Simulation summary

HSE06@PBE gives a sheet of InGaS2 (two layers, turned 180°, S over a hollow) (remark: doubtful) an ionization energy of 6.15 eV.
MACE-MPA-0 (machine-learned potential) predicts that Cd2Pb2SSeTe2 in P1 (2:2 superlattice) has an isotropic shear modulus μ (Hill approximation) of 10.91 GPa and an E_Hill of 28.68 GPa.
DFT-LDA gives MnFe6Co in Amm2 (remark: doubtful: it includes the strain energy of another functional's geometry) a formation energy of 0.06 eV/atom.
PET-OMat-S (machine-learned potential) predicts that DyIr3B2 in P6/mmm has a formation energy of -0.69 eV/atom.